Calculated properties

ordered In0.6Al0.2Ga0.2Sb0.2As0.8 (Cm); HSE06; theoretical bandgap: 0.55 eV
Zr2Co2Sn (Cmmm), (100) surface, 7.7 Å film; rev-vdW-DF2; E_vac − EF: 4.11 eV
AlCTa2 MAX phase (P63/mmc), point defect V_Al (q = 0), 32-atom cell, μi = μi(pure element); PBEsol; formation energy E_f: 3.32 eV
SbSI (C2/m), Te substituting for I, 1 in 12; PBEsol (remark: doubtful: it includes the strain energy of another functional's geometry); substitution energy E_sub: 1.65 eV
elpasolite Cl6Cs2FeNa, point defect V_Cl (q = 0), 30 atoms/cell; r2SCAN; maximum host-atom displacement: 0.326 Å
AuIr2Zn3(110) surface (P4/mmm), 8.7 Å slab; r2SCAN+SOC; E_vac − EF: 5.02 eV
MoCrAs3P (Cm); PET-OMat-S (machine-learned potential); bulk elastic modulus: 125 GPa
In3Rh2(0001) surface (P-3m1), 10.9 Å slab; r2SCAN; mean nearest-neighbour (NN) spacing: 2.729 Å; film thickness measured between the outermost atomic centers: 9.325 Å; smallest interatomic separation: 2.716 Å